Computed values

amorphous In-Ga oxide (In:Ga = 3:1), O atom (bonded to 4 In at 2.29 to 2.33 Å), defect-free, quenched sample 4 by r2SCAN (remark: such values missed their lab check; a learned potential made the glass; the sign means little, as η is near 1) => electric quadrupole coupling constant C_Q of the O-17 nucleus 2.61 MHz, EFG tensor asymmetry 0.92
Co_4 cluster on a 1T-HfS2 monolayer, lowest form found, unreacted with the surface by PBEsol (remark: the same calculation in r2SCAN+rVV10 missed its lab check; rests on an intact structure that is metastable against reacting with the surface; the flat form isn't level) => E_(N−1) + E1 − EN (adsorbed clusters and isolated adatom) -0.28 eV, energy to split into supported clusters of 2 and 2 atoms 0.50 eV
amorphous In-Zn oxide (In:Zn = 1:5), O atom (bonded to 4 Zn; 3.89 Å from the defect) at interstitial H (charge -1; as H on metal; nearest metals Zn at 1.6 Å, Zn at 1.7 Å, Zn at 2.7 Å, Zn at 2.7 Å and Zn at 2.8 Å) by HSE06 on r2SCAN geometries (remark: such values missed their lab check; a learned potential made the glass; usually not the lowest form at this charge) => electric quadrupole coupling constant C_Q of the O-17 nucleus 2.72 MHz
InP (F-43m) with Cd on 3.12% of the In sites (6.1×10²⁰ cm⁻³), periodic array of neutral dopants, at the undoped r2SCAN+rVV10 lattice by r2SCAN (remark: not checked against measurements) => mean lattice strain Δa/a on cell relaxation -0.030 %, ratio of linear lattice strain to dopant concentration, ε/N -0.49 Å3, theoretical strain-only band gap change ΔEg on doping 0.005 eV
the gas-phase dissociative ionization e⁻ + MoCpBr → MoCp⁺ + Br + 2 e⁻ by r2SCAN-D4//ωB97X-D3(BJ) (remark: not checked against measurements) => thermochemical onset at 0 K 10.60 eV
amorphous 1:3:2 indium-gallium-zinc oxide, O atom (bonded to 1 In and 2 Zn; 3.81 Å from the defect) at an O vacancy holding one H (charge +1; as H on metal; the missing O was bonded to 2 Ga and 1 Zn; nearest metals Ga at 1.9 Å, Zn at 1.9 Å, Ga at 2.4 Å, Ga at 3.7 Å and Zn at 3.9 Å) by r2SCAN (remark: not checked against measurements; a learned potential made the glass; without the cell's charged background, about 0.2 eV higher per unit of positive charge; with the core hole its sign may differ) => initial-state contribution to the O 1s binding energy shift from the average over O atoms in the defect-free film -0.90 eV, O 1s BE shift (initial state only, same atom, defective minus pristine) 0.06 eV
m-Hf0.5Zr0.5O2 (P21/c), stress-free, one quasi-random Hf16Zr16O64 cell by r2SCAN+rVV10 => effective CN of Hf 6.7, average bond distance of Hf to its bonded neighbors 2.129 Å, effective CN of Zr 6.7, average bond distance of Zr to its bonded neighbors 2.140 Å, effective CN of O 3.4, average bond distance of O to its bonded neighbors 2.135 Å
wurtzite gallium(III) nitride, (N_{i} + Al_{Ga}) complex, charge -1, C1 symmetry by r2SCAN => N-N bond distance at the defect site 1.487 Å, average distance between the defect Al atom and 4 neighboring N atoms 1.904 Å, total magnetic moment (spin contribution) 0 Bohr magnetons